Computed values

[r2SCAN+D3(BJ)] Bi6S2Se2Te5 [C2/m]: mean interatomic distance between bismuth and its 6 nearest neighbouring atoms = 3.042 Å